DFT results

formula  symmetry  system  theory  remark  result
InGaZnO4 quenched into the amorphous state at 270 K ps⁻¹  -  Ga atom (neighbours O at 1.83, 1.83 and 1.84 Å; H at 1.64 Å; nearest metal Zn at 2.93 Å; 1.64 Å from the defect) at an O vacancy holding one H (charge +1; as H on metal; the missing O was bonded to 1 Ga and 3 Zn; nearest metals Ga at 1.8 Å, Zn at 2.1 Å, Zn at 2.3 Å, Zn at 2.8 Å and Zn at 2.9 Å)  r²SCAN  such values missed their lab check; a learned potential made the glass; the sign means little, as η is near 1  C_Q(⁷¹Ga) 10.5 MHz; ηQ 0.88
α-cristobalite SiO2(101) (4.9 single silanols per nm²) with adsorbed AsH3  -  molecularly adsorbed at 0.61 per nm²  r²SCAN+rVV10  this method missed its lab check  binding energy to the surface (negative if bound) -0.29 eV
shorted parallel-plate capacitor made of (0001)-oriented WZ Al0.67Sc0.33N and (111)-oriented, titanium-terminated TiN electrodes  -  10 cation layers thick, ordered alloy with minority cations in zigzag chains, rock-salt TiN strained to match the film, abrupt interfaces, single domain  TASK on r²SCAN+rVV10 geometries  the same calculation in r2SCAN+rVV10 missed its lab check; the electrode is strained by up to 5.6%; includes any change in the interface's bonding  electron barrier with polarization pointing away from the electrode minus that with it pointing toward the electrode -1.18 eV
water-induced Si–Ge bond scission in aqueous SiH2F-GeH3 (a molecular model of SiGe)  -  in neat water with 3 additional explicit waters, associative route  LC-ωPBE-D3(BJ)/SMD//B3LYP-D4  this method missed its lab check; in ωB97M-V/SMD it lies below a neighboring minimum, so is no barrier from that side  ΔG_TS1 vs. isolated reactants (Si–O bond making plus 2 H transfers, T = 25 °C) 62.4 kJ mol⁻¹
amorphous 1:1:4 indium-gallium-zinc oxide  -  In atom (bonded to 5 O at 2.12 to 2.46 Å), undefected host, quenched structure no. 1  LAK on r²SCAN geometries  such values missed their lab check, which had only other elements; a learned potential made the glass  ¹¹⁵In quadrupolar coupling constant C_Q -198 MHz
splitting of adsorbed MoOCl into adsorbed MoCl and one oxygen adatom on the silicon-terminated (10-11) plane of hexagonal MoSi2  -  -  rev-vdW-DF2  this method puts whole depositions too far uphill  reaction energy relative to isolated adsorbed species, without coadsorbate interactions -0.01 eV
isolated neutral Cu–Nb atom pair  -  lowest-energy state found, zero impact parameter, as a function of c.m. collision energy  scalar-relativistic Hartree-Fock  not checked against measurements  closest-approach distance at 3 eV 1.949 Å; closest-approach distance at 10 eV 1.601 Å; closest-approach distance at 30 eV 1.310 Å; closest-approach distance at 100 eV 1.035 Å; closest-approach distance at 300 eV 0.810 Å; closest-approach distance at 1000 eV 0.605 Å
amorphous 1:1:2 indium-gallium-zinc oxide  -  O atom (bonded to 1 In and 2 Zn at 1.94 to 2.04 Å), undefected host, quenched structure no. 1  LAK on r²SCAN geometries  such values missed their lab check; a learned potential made the glass; the sign means little, as η is near 1  ¹⁷O quadrupole coupling constant (C_Q) -4.71 MHz
gas-phase reaction Si(CH3)3(OCH3) + Si(NH2)(OSiH3)3 → Si(CH3)3(NH2) + Si(OCH3)(OSiH3)3  -  second reactant: a molecular model of an amino group on oxide; surface modeled: silicon oxynitride  transition-state theory with Eckart tunneling on ωB97M-V//ωB97X-D3(BJ)  not checked against measurements  log₁₀ of the second-order rate constant (cm³ molecule⁻¹ s⁻¹) in the infinite-pressure limit at 100 °C -30.5; log₁₀ of the second-order rate constant (cm³ molecule⁻¹ s⁻¹) in the infinite-pressure limit at 200 °C -28.0; log₁₀ of the second-order rate constant (cm³ molecule⁻¹ s⁻¹) in the infinite-pressure limit at 300 °C -26.4; log₁₀ of the second-order rate constant (cm³ molecule⁻¹ s⁻¹) in the infinite-pressure limit at 400 °C -25.2
gas-phase reaction AgCl(C2Me2) → AgCl + butyne  -  C2Me2: 2-butyne, butyne: 2-butyne  PBE0-D3(BJ)  not checked against measurements  enthalpy of bond dissociation at 298 K 117.4 kJ mol⁻¹; entropy change of the reaction at 298 K and 1 bar 137 J/(mol K)
isolated neutral K–Pd atom pair  -  zero of energy at infinitely separated atoms, lowest electronic state obtained  scalar-relativistic CCSD(T)  not checked against measurements  interaction energy at a separation of 0.3 Å 6128.0 eV; interaction energy at a separation of 0.35 Å 4174.0 eV; interaction energy at a separation of 0.4 Å 2908.9 eV; interaction energy at a separation of 0.45 Å 2097.2 eV; interaction energy at a separation of 0.5 Å 1551.3 eV; interaction energy at a separation of 0.6 Å 901.0 eV
water molecule taken up intact or as two OH groups by an amorphous oxide of indium, gallium and zinc in the atomic ratio 4:1:1  -  at a site beside a void where it rests at charge 0 as two hydroxyls, with O bonded to Ga at 2.04 Å, In at 2.34 Å, In at 2.38 Å, and O bonded to In at 2.21 Å, In at 2.24 Å, In at 2.28 Å, Fermi level at the conduction band minimum, against water vapour  HSE06  a learned potential made the glass; not checked against measurements, and a related check on crystals missed; without dispersion; one site in one model  charged-state formation energy (q = 0) -0.99 eV
wurtzite-type AlN with magnesium substituted on 16.7% and titanium on 16.7% of the cation sites  -  fully relaxed Al32Mg8Ti8N48 supercell, one special quasi-random structure  r²SCAN+rVV10  -  open-circuit LA velocity along c, vL^D 9.40 km s⁻¹
bond-breaking step that turns adsorbed CH3CCHCCH2 into adsorbed CH2CCHCCH2 plus hydrogen adatom on Ni/Si-terminated NiSi(111)  -  -  RPBE//rev-vdW-DF2  not checked against measurements  reaction energy relative to isolated adsorbed species, without coadsorbate interactions 0.04 eV
interstitial H near the interface of SiO2 on Si(110)  -  7.5 Å into the Si from interface 2, bonded to 2 Si at charge +1, bonded to 1 Si at charge -1  r²SCAN  one site in one model; the same calculation in HSE06 missed its lab check  effective U for charge state 0 -0.17 eV
gas-phase dissociative electron attachment e⁻ + HfCp(NH2) → HfCp⁻ + NH2  -  -  CCSD(T)//ωB97X-D3(BJ)  not checked against measurements; spin-contaminated  Eth (thermochemical, 0 K) 3.99 eV
Hf-substituted perovskite SrTiO3 (1 Hf on Ti sites per 4 formula units)  -  (111) film clamped to the lattice of SrRuO3, space group P1, pseudocubic axes a ≤ b ≤ c, single domain at 0 K and fixed strain  PBEsol  the same calculation in r2SCAN+rVV10 missed its lab check; for one orientation of the dopants; seems to include a switch that may be irreversible; the cell is polar, so this may be a frozen ferroelectric's response; omits the quantum motion that keeps real SrTiO3 non-polar  effective out-of-plane k value over ±1 MV/cm 157; out-of-plane induced polarization at 1 MV/cm (stiffer sense) 8.45 μC/cm²; energy stored per unit volume at a through-thickness field of 1 MV/cm of the stiffer polarity 3.83 J/cm³
MgO  Fm-3m  [110] tensile deformation with full transverse and shear relaxation  HSE06 on r²SCAN geometries  past the first instability in r2SCAN; on a coarse k-mesh that may miss the band edges  band gap at the r2SCAN maximum stress 3.64 eV
Cu at the Σ3 (112)[1-10] symmetric tilt grain boundary in bcc Mo  -  one solute atom per 0.73 nm²  r²SCAN  only its sign was checked against measurements  ΔW_sep per solute atom (Rice-Wang), as-cleaved solute site, negative for embrittlement -0.76 eV; W_sep(segregated) − W_sep(clean), as-cleaved solute position -0.17 J m⁻²
NiAl(1 1 1) surface  Pm-3m  Al atom 0.50 Å beneath the outermost atom of a slab with a stepped cut, thickness 16.5 Å, in-plane cell 4.05 Å × 7.01 Å  r²SCAN  -  q_Bader 1.39 e; nearest Al–Ni separation 2.394 Å
wurtzite AlN with Hf on 6.25% of the cation sites and compensating vacancies on 2.08% of the cation sites  -  (0001) film at -1% biaxial strain, one quasi-random Al44Hf3N48 cell, single domain  r²SCAN+rVV10  this method missed its lab check  effective thin-film piezoelectric coefficient d33,f (substrate-clamped, along the surface normal) 4.17 pm/V
Si-I  -  Cr_Si center, at the chemical-potential limit giving the lowest formation energy, Δμ(Cr) = -0.79 eV, Δμ(Si) = 0 eV (elemental references)  r²SCAN with HSE06 band edges  the defect may not keep this charge in a larger cell; not checked against measurements  defect formation energy ΔHD,q (q = +1, EF = EV) 3.31 eV; defect formation energy ΔHD,q (q = -2, EF = EV) 5.88 eV
beta-Si3N4  P63/m  Ti_Si–H_i, charge -1, Cs symmetry, local vibrational mode: the 2nd highest of 8  r²SCAN  -  kinetic energy distribution (KED) fraction for the H atom in the defect 0.94; proportion of the vibrational mode's kinetic energy carried by an N neighbour 2.06 Å away from the H of the defect (greater share of 2 such neighbours) 0.03; proportion of the vibrational mode's kinetic energy carried by an N neighbour 2.06 Å away from the H of the defect (lesser share of 2 such neighbours) 0.03; vibration angle of the defect's H atom with respect to the c-axis 5 degrees
tetragonal polymorph of HfO2 (P42/nmc) with 3.12% of its cation sites taken by Y and 3.12% by Nb  -  fully relaxed Hf30YNbO64 supercell, one special quasi-random structure  HSE06 on r²SCAN+rVV10 geometries  the same calculation in r2SCAN+rVV10 missed its lab check  total energy relative to the ferroelectric orthorhombic phase (Pca21) 63.7 meV per formula unit
amorphous Al2O3 with 7.2 OH per nm²  -  reaction [C5H7O2]* + Mo(cht)(CO)3 → [C5H7O2]Mo(cht)(CO)2* + CO (Mo(cht)(CO)3 = tricarbonyl(cycloheptatriene)molybdenum) at a full inhibitor layer of acetylacetone (enol) (bound by Hacac + OH* → C5H7O2* + H2O; 3.6 per nm²), 1.11 nm² cell, gas at 10 Pa  transition-state theory on rev-vdW-DF2//r²SCAN+rVV10  not checked against measurements; one patch of a glass that a learned potential made; the separated products may be too high; the slab has a lower form; with estimated vibrations  activation energy from the local Arrhenius slope for gaseous product desorption at 250 °C 0.43 eV; log10 of the desorption rate constant of the gaseous product in s⁻¹ at 250 °C 10.2
bond-breaking step that turns adsorbed COOH into adsorbed CO2 plus hydrogen adatom on Al/Sc-terminated Al3Sc(111)  -  -  harmonic transition-state theory on RPBE//rev-vdW-DF2  -  log10(k1/s⁻¹), forward step, T = 200 °C 8.4; log10(k1/s⁻¹), forward step, T = 300 °C 9.3; log10(k1/s⁻¹), forward step, T = 400 °C 9.9; log10 of the reverse rate constant in s⁻¹ at 300 °C, per site at unit coverages 4.0
one lithium atom on free-standing monolayer 1H-TaS2 with one tantalum vacancy  -  -  rev-vdW-DF2  the same calculation in r2SCAN+rVV10 missed its lab check  depth of the deepest binding site below the free-atom energy (positive if bound) 4.03 eV; relative energy of the permeation transition state (reference: isolated atom) -3.42 eV; most favorable site energy measured from bulk lithium -2.46 eV; transition-state energy for passing through the sheet, relative to bulk Li -1.86 eV; lowest-energy-site energy with respect to an adatom on the pristine monolayer -0.44 eV; relative energy of the pass-through transition state (zero: adatom on pristine sheet) 0.17 eV
regular Si-O bond near the interface of SiO2 on Si0.75Ge0.25(001) strained to Si  -  0.6 Å into the Si0.75Ge0.25 from interface 1, total charge 0, reaction: Si-O + H2 → Si-H + H-O  r²SCAN + harmonic transition-state theory  one path at one site in one model; the reactants have a lower arrangement; only H's modes are counted; no tunnelling; not checked against measurements  forward H/D kinetic isotope effect at 125 °C 2.0; forward H/D kinetic isotope effect at 400 °C 2.0
amorphous Ga-Zn oxide (Ga:Zn = 1:1)  -  O vacancy (charge +1; the missing O was bonded to 3 Ga; nearest metals Ga at 1.6 Å, Ga at 1.9 Å, Ga at 2.7 Å, Zn at 3.2 Å and Zn at 3.2 Å)  r²SCAN  not checked against measurements; a learned potential made the glass; this form is never the stable one in HSE06  overall ESR hyperfine broadening from In, Ga and H nuclei (standard deviation σ) 47.2 mT; standard deviation of the complete electron paramagnetic resonance line shape from hyperfine coupling to all indium, gallium and hydrogen nuclei but the single largest contributor 27.8 mT; unpaired-spin participation ratio relative to the cell size (about 160 atoms) 0.048
Ge-O scission by H3PO4 (aqueous, Ge cluster model GeH2(GeH3)-OH)  -  3 additional explicit water molecules, 1 M etchant, associative mechanism  ωB97M-V/C-PCM//B3LYP-D4  this method missed its lab check; no saddle was found, so a constrained structure stands in for it  Gibbs free energy of TS2 (Ge–O bond cleavage) relative to the separated reactants at 25 °C 15.0 kJ mol⁻¹
aqueous equilibrium [MoOCl(OH)3(H2O)]⁻ ⇌ [MoO2Cl(OH)2]²⁻ + H2O + H⁺  -  -  PBE0-D3(BJ)/SMD//B3LYP-D4 with no outer waters and a literature proton hydration energy  the same calculation in ωB97M-V/SMD missed its lab check; the method's mean absolute error on like measurements is 4.1 log units  pKa (25 °C) 14.5
CH3C(CH)NH2 adsorbed on Co(0001)  -  -  r²SCAN+rVV10//rev-vdW-DF2  the same calculation in rev-vdW-DF2 missed its lab check  formation energy (gas-phase references: CH4, NH3, H2) 2.49 eV